Simulation summary

trigonal SnCd2S2Se (P3m1, no. 156) by optPBE-vdW → calculated HOMO-LUMO gap 0.000 eV
Ba3Rh2BiO9 (P-3m1) by mTASK → calculated HOMO-LUMO gap 0.000 eV
trigonal SnZrHf2Se8 (P3m1, no. 156), As(Se) defect (site 3 of 8), substitution level 1/24 by PBEsol → calculated HOMO-LUMO gap 0.000 eV
trigonal Sn4HfSe10 (P-3m1, no. 164), I(Se) defect (site 3 of 5), substitution level 1/30 by HSE06+D3(BJ) → calculated HOMO-LUMO gap 0.000 eV
rhombohedral GaCrB2O6 (R-3, no. 148), neutral V(B) defect, periodic cell with 40 atoms by HSE06 → calculated HOMO-LUMO gap 2.243 eV, total magnetic moment per cell 9 Bohr magnetons, largest on-site spin moment 2.887 Bohr magnetons
Ba2SrNBi (P4/mmm) by HSEsol → calculated HOMO-LUMO gap 0.217 eV
Ge3Si5 (P2/m), P substituting for Si (site 3 of 5), 1 in 20 by PBEsol → calculated HOMO-LUMO gap 0.000 eV
orthorhombic Ga7InP2As6 (Cmm2, no. 35), neutral Ga(i) defect, periodic cell with 32 atoms by PBEsol → calculated HOMO-LUMO gap 0.000 eV
tetragonal GaCuBe2Se4 (I-42m, no. 121), Co(Cu) defect, substitution level 1/4 by HSE06 → calculated HOMO-LUMO gap 1.338 eV, total magnetic moment per cell 2 Bohr magnetons, largest on-site spin moment 1.884 Bohr magnetons
monoclinic ordered HfSe1.5Te0.5 (Pm, no. 6), Bi(Se) defect (site 2 of 3), substitution level 1/12 by LDA → calculated HOMO-LUMO gap 0.000 eV
monoclinic Sn3Mn2O8 (C2/m, no. 12), N(O) defect (next to 3 Sn), substitution level 1/16 by HSE06 → calculated HOMO-LUMO gap 0.797 eV, total magnetic moment per cell 19 Bohr magnetons, largest on-site spin moment 4.338 Bohr magnetons
trigonal Ga5InAsSb5 (P3m1, no. 156) by BEEF-vdW → calculated HOMO-LUMO gap 0.000 eV
trigonal Ga5InN3As3 (P3m1, no. 156), Si(N) defect (site 1 of 3), substitution level 1/12 by revPBE0 → calculated HOMO-LUMO gap 0.000 eV
8H-ZnS (P63mc, no. 186), I(S) defect (site 4 of 4), 3.12% I doping by HSE06 → calculated HOMO-LUMO gap 0.000 eV
α-cristobalite GeO2, Ir(Ge) defect, substitution level 1/8 by OFR2 → calculated HOMO-LUMO gap 0.750 eV
CdGePAs (C2), In substituting for Ge, 1 in 10 by LDA → calculated HOMO-LUMO gap 0.000 eV
monoclinic PoSbI (C2/m, no. 12), Si(Sb) defect, substitution level 1/12 by LDA → calculated HOMO-LUMO gap 0.000 eV
orthorhombic SnCd2MgO4 (Amm2, no. 38), neutral Mg(Cd) defect, periodic cell with 32 atoms by GW (G0W0@r2SCAN) → calculated HOMO-LUMO gap 1.533 eV
tetragonal NiK3O2 (P42/mnm, no. 136), neutral O(i) defect, periodic cell with 24 atoms by HSE06 → calculated HOMO-LUMO gap 1.087 eV, total magnetic moment per cell 6 Bohr magnetons, largest on-site spin moment 1.512 Bohr magnetons
hafnon (HfSiO4), Mn(Hf) defect, substitution level 1/6 by HSE06 → calculated HOMO-LUMO gap 0.000 eV, total magnetic moment per cell 3 Bohr magnetons, largest on-site spin moment 3.757 Bohr magnetons
chalcopyrite CuTlS2 (I-42d) by optB86b-vdW → calculated HOMO-LUMO gap 0.000 eV
monoclinic Al2Ga2P3Sb (C2, no. 5), neutral P(Al) defect, periodic cell with 32 atoms by HSE06 → calculated HOMO-LUMO gap 0.414 eV, total magnetic moment per cell 0.000 Bohr magnetons, largest on-site spin moment 0.000 Bohr magnetons
monoclinic SnGe6Se3Te4 (Cm, no. 8), neutral V(Se) defect (site 1 of 3), periodic cell with 42 atoms by HSE06 → calculated HOMO-LUMO gap 0.000 eV
cotunnite-type CaF2, Rh(Ca) defect, substitution level 1/8 by r2SCAN → calculated HOMO-LUMO gap 1.807 eV